cubic KBaZrNbO₆ (space group F4̄3m), -0.8% biaxial strain in the (001) plane by PBEsol => lowest Γ-point phonon frequency excluding acoustic modes (imaginary reported as negative) 80.72 1/cm, ⟨ε∞⟩ 5.345, zero-frequency electronic refractive index (directional average) 2.312, linear birefringence (e-ray index minus o-ray index) -0.001
monoclinic In₂GaSb₂Bi (space group Cm) by PET-MAD-S 1.6 (machine-learned potential) => lowest Γ-point phonon frequency excluding acoustic modes (imaginary reported as negative) 42.29 1/cm
cubic BiPb₂TaO₆ (space group Fm3̄m) by PBEsol => lowest Γ-point phonon frequency excluding acoustic modes (imaginary reported as negative) -212.7 1/cm
orthorhombic TiVGe₂ (space group Pmm2) by SevenNet-0 (machine-learned potential) (remark: doubtful: it relaxed to a cell whose proportions differ from the given one's by over 8%) => lowest Γ-point phonon frequency excluding acoustic modes (imaginary reported as negative) 62.29 1/cm
rhombohedral ScPd₄AuZn₂ (space group R3̄m) by SevenNet-l3i5 (machine-learned potential) => lowest Γ-point phonon frequency excluding acoustic modes (imaginary reported as negative) 30.23 1/cm
hexagonal KBeSb (space group P6₃mc) by PET-OMat-S (machine-learned potential) => lowest Γ-point phonon frequency excluding acoustic modes (imaginary reported as negative) -27.47 1/cm
Sn₂SSe, nanosheet by PET-OMAD-S (machine-learned potential) => lowest Γ-point phonon frequency excluding acoustic modes (imaginary reported as negative) 47.20 1/cm
hexagonal cadmium(II) telluride (space group P6₃mc), -0.8% biaxial strain in the (0001) plane by Stillinger-Weber (force field) => lowest Γ-point phonon frequency excluding acoustic modes (imaginary reported as negative) 47.66 1/cm